Computed values

Crystal	Case	Theory	Remark	log10 of the equilibrium fractional coverage by the intact molecule at 400 °C, ignoring reactions
amorphous SiO₂ with 4.1 OH/nm²	MoCl5 adsorbed on a full inhibitor layer of butyl(dimethylamino)dimethylsilane (bound by SiMe2(nBu)(NMe2) + H* → SiC6H15* + C2H7N; 2.1 per nm²), 1.45 nm² surface unit cell, gas-phase pressure of 10 Pa	transition-state theory on optB88-vdW//r2SCAN+rVV10	not checked against measurements; one patch of a glass that a learned potential made; the slab has a lower form; with estimated vibrations	-7.0